surface reaction BH2N(C(CH3)(NCH3))(CH3)(ads) → Me-amd(ads) + BH2(ads) on Ru(10-15), Me-amd: N,N'-dimethylacetamidinate
functional: optB88-vdW//rev-vdW-DF2
remark: not checked against measurements
reaction energy with each species adsorbed separately: -0.31 eV

the reaction CNH2* → NH2* + C* on Mo(110)
functional: r2SCAN+rVV10//rev-vdW-DF2
remark: not checked against measurements
reaction energy with each species adsorbed separately: -0.89 eV